DFT results

## Mg$_{2}$Au$_{3}$SbO$_{6}$ (space group C2/m, No. 12)
G₀W₀@r2SCAN, before the exciton results
calculated fundamental gap from G0W0 without electron–hole interaction: 1.77 eV

## TlTc2O8 (space group P-1)
G₀W₀@r2SCAN, before the exciton results
calculated fundamental gap from G0W0 without electron–hole interaction: 3.83 eV

## Y$_{2}$ThSiON$_{4}$ (space group I4/mcm, No. 140)
G₀W₀@r2SCAN, before the exciton results
calculated fundamental gap from G0W0 without electron–hole interaction: 3.37 eV

## Cs(H$_{2}$S)(SeH) (space group Cm, No. 8)
G₀W₀@r2SCAN, before the exciton results
calculated fundamental gap from G0W0 without electron–hole interaction: 5.54 eV